DFT results

compound	symmetry	case	functional	remark	result
InGa$_3$TeSe$_3$	P3m1, no. 156	substitutional Bi impurity at the Te site (Bi$_{\mathrm{Te}}$), 1 in every 4 substituted	DFT (LDA)	doubtful: the moment doesn't fit the electron count, so bands are partly filled on this k-mesh	net spin moment of the cell 0.556 μB; largest spin moment on one atom 0.248 μB
Cr$_3$Al	Pm$\bar{3}$n, no. 223	-	mBEEF	-	density of states within about 0.4 eV of the Fermi level 0.647 states/eV per atom